First-principles data

- tetragonal Mo5Ta3 (I4/mmm, tetragonal): EAM (force field) bulk modulus 238 GPa
- orthorhombic MgK2H3F (Immm, orthorhombic): PBEsol shear sound speed (polycrystalline) 3.203 km/s, Debye temperature from elastic wave velocities 424.3 K
- rhombohedral Ga4CoRh2La(11-20) surface (R-3m, rhombohedral), 6.2 Å thin film: r2SCAN mean density of states in a window of roughly ±0.2 eV centred on EF 0.625 states/eV per atom
- orthorhombic GaBAs2 (Fmm2, orthorhombic), neutral Cu_{i}, 32-site supercell: r2SCAN largest host-atom relaxation distance 0.137 Å
- hexagonal Zr3N2S (P63/mmc, hexagonal), neutral N_{i}, 48-atom supercell, referenced to the pure elements: r²SCAN+rVV10 ΔEf 1.81 eV
- orthorhombic Au4Ba3 (Immm, orthorhombic): MACE-MPA-0 (machine-learned potential) (remark: without LO-TO splitting) maximum zone-center phonon frequency (no LO-TO splitting) 106 cm-1
- tetragonal Ni6Fe6CoMn3 (I4mm, tetragonal): PBEsol formation energy per atom 0.05 eV/atom
- TaVN (P3m1): r²SCAN+SOC mean density of states in a window of roughly ±0.2 eV centred on EF 0.493 states/eV per atom, Fermi velocity averaged over the Fermi surface 4.632 10⁵ m/s